We ran MACE-MPA-0 (machine-learned potential) on ordered Ca₂IrIn₀.₅Ga₀.₅N [I4/mmm] and found that its Hill-averaged shear modulus GH is 31.61 GPa, its modulus of elasticity (Hill average) is 81.03 GPa, its highest zone-center phonon frequency of the computed cell is 697.2 cm^-1 and its Poisson's ratio from the Hill-averaged bulk and shear moduli is 0.282. When ordered Mg₀.₇₅Zn₀.₂₅S₀.₇₅Te₀.₂₅ [R3m] is calculated with PET-MAD-S 1.6 (machine-learned potential), the Hill-averaged shear modulus GH is 22.41 GPa, the modulus of elasticity (Hill average) is 59.15 GPa, the single-crystal elastic constant C11 is 90.52 GPa, the single-crystal elastic constant C12 is 37.42 GPa, the single-crystal elastic constant C13 is 34.72 GPa and the single-crystal elastic constant C33 is 97.49 GPa. When ordered Mg₀.₂Hg₀.₈Se₀.₂Te₀.₈ [R3m] is calculated with GGA-PBEsol, the Hill-averaged shear modulus GH is 13.35 GPa, the modulus of elasticity (Hill average) is 36.20 GPa, the single-crystal elastic constant C11 is 64.39 GPa, the single-crystal elastic constant C12 is 33.64 GPa, the single-crystal elastic constant C13 is 28.64 GPa and the single-crystal elastic constant C33 is 66.91 GPa. We ran GGA-PBEsol on ordered RbKAgAs₀.₅P₀.₅ [Pm] and found that its Hill-averaged shear modulus GH is 10.92 GPa, its modulus of elasticity (Hill average) is 28.19 GPa, its highest zone-center phonon frequency of the computed cell is 293.8 cm^-1, its energy of mixing ΔE_mix (reference states: RbKAgP and RbKAgAs, both in space group P21/m) is 0.640 meV per atom, its Poisson's ratio from the Hill-averaged bulk and shear moduli is 0.291 and its polycrystalline longitudinal sound velocity is 3.041 km s⁻¹. We ran MACE-MPA-0 (machine-learned potential) on VFe₂Rh [I4/mmm] and found that its Hill-averaged shear modulus GH is 62.28 GPa, its modulus of elasticity (Hill average) is 166.4 GPa, its single-crystal elastic constant C11 is 217.4 GPa, its single-crystal elastic constant C12 is 176.5 GPa, its single-crystal elastic constant C13 is 132.3 GPa and its single-crystal elastic constant C33 is 215.6 GPa. We ran GGA-PBEsol on BaSrIrNiO₆ [F-43m] and found that its Hill-averaged shear modulus GH is 71.50 GPa, its modulus of elasticity (Hill average) is 185.9 GPa, its highest zone-center phonon frequency of the computed cell is 712.9 cm^-1, its maximum site-projected spin moment is 1.694 μ_B, its Poisson's ratio from the Hill-averaged bulk and shear moduli is 0.300 and its polycrystalline longitudinal sound velocity is 5.681 km s⁻¹. We ran PET-OMAD-S (machine-learned potential) on SrZnSi₃ [I4mm] and found that its Hill-averaged shear modulus GH is 28.59 GPa, its modulus of elasticity (Hill average) is 75.41 GPa, its single-crystal elastic constant C11 is 96.63 GPa, its single-crystal elastic constant C12 is 56.38 GPa, its single-crystal elastic constant C13 is 49.14 GPa and its single-crystal elastic constant C33 is 122.5 GPa. When NiZnGa [Amm2] is calculated with PET-OMat-S (machine-learned potential), the Hill-averaged shear modulus GH is 49.70 GPa, the modulus of elasticity (Hill average) is 128.1 GPa, the Poisson's ratio from the Hill-averaged bulk and shear moduli is 0.289, the polycrystalline longitudinal sound velocity is 4.882 km s⁻¹, the polycrystalline transverse sound velocity is 2.660 km s⁻¹ and the elastic Debye temperature θD is 356.1 K. We ran rVV10 on ordered SnSe₁.₇₅S₀.₂₅ [R3m] and found that its Hill-averaged shear modulus GH is 14.94 GPa, its modulus of elasticity (Hill average) is 38.54 GPa, its highest zone-center phonon frequency of the computed cell is 256.6 cm^-1, its energy of mixing ΔE_mix (reference states: SnSe₂ and SnS₂, both in space group R-3m) is 3.465 meV per atom and its Poisson's ratio from the Hill-averaged bulk and shear moduli is 0.290. We ran GGA-PBEsol on Al2B2As3P [Pm] and found that its Hill-averaged shear modulus GH is 58.72 GPa, its modulus of elasticity (Hill average) is 146.2 GPa, its highest zone-center phonon frequency of the computed cell is 645.6 cm^-1, its energy of mixing ΔE_mix (reference states: AlBP₂ and AlBAs₂, both in space group Pmn21) is 25.61 meV per atom, its Poisson's ratio from the Hill-averaged bulk and shear moduli is 0.245 and its Vickers hardness predicted by an empirical model is 8.866 GPa. We ran Stillinger-Weber (force field) on ZnHgSe2 [P3m1] and found that its Hill-averaged shear modulus GH is 22.98 GPa, its modulus of elasticity (Hill average) is 61.04 GPa, its single-crystal elastic constant C11 is 100.1 GPa, its single-crystal elastic constant C12 is 47.08 GPa, its single-crystal elastic constant C13 is 38.75 GPa and its single-crystal elastic constant C33 is 86.86 GPa. We ran SevenNet-l3i5 (machine-learned potential) on ordered Y₂Se₁.₅S₀.₅Te [C2] and found that its Hill-averaged shear modulus GH is 18.11 GPa, its modulus of elasticity (Hill average) is 46.78 GPa, its highest zone-center phonon frequency of the computed cell is 244.5 cm^-1, its energy of mixing ΔE_mix (reference states: Y₂Se₂Te and Y₂S₂Te, both in space group Immm) is 3.598 meV per atom, its Poisson's ratio from the Hill-averaged bulk and shear moduli is 0.291 and its polycrystalline longitudinal sound velocity is 3.677 km s⁻¹. When Ba₃SrLi₃AgAs₄ [Cm] is calculated with PET-MAD-S 1.6 (machine-learned potential), the Hill-averaged shear modulus GH is 31.17 GPa, the modulus of elasticity (Hill average) is 74.85 GPa, the highest zone-center phonon frequency of the computed cell is 371.3 cm^-1, the energy of mixing ΔE_mix (reference states: Ba₄Li₃AgAs₄ and Sr₄Li₃AgAs₄, both in space group Imm2) is 5.811 meV per atom, the Poisson's ratio from the Hill-averaged bulk and shear moduli is 0.201 and the polycrystalline longitudinal sound velocity is 4.148 km s⁻¹. When Ba2ZrGeO6 [P4/mmm] is calculated with GGA-PBEsol, the Hill-averaged shear modulus GH is 106.0 GPa, the modulus of elasticity (Hill average) is 261.5 GPa, the single-crystal elastic constant C11 is 300.6 GPa, the single-crystal elastic constant C12 is 91.29 GPa and the single-crystal elastic constant C13 is 93.53 GPa. We ran GGA-PBEsol on Rb₂NaMgF₆ [Fm-3m] and found that its Hill-averaged shear modulus GH is 19.41 GPa, its modulus of elasticity (Hill average) is 50.10 GPa, its single-crystal elastic constant C11 is 75.96 GPa, its single-crystal elastic constant C12 is 21.72 GPa, its single-crystal elastic constant C44 is 15.48 GPa and its Poisson's ratio from the Hill-averaged bulk and shear moduli is 0.290. We ran MACE-MPA-0 (machine-learned potential) on Mg₂ScCu [F-43m] and found that its Hill-averaged shear modulus GH is 30.53 GPa, its modulus of elasticity (Hill average) is 77.59 GPa, its single-crystal elastic constant C11 is 80.84 GPa, its single-crystal elastic constant C12 is 44.19 GPa, its single-crystal elastic constant C44 is 42.98 GPa and its Poisson's ratio from the Hill-averaged bulk and shear moduli is 0.271.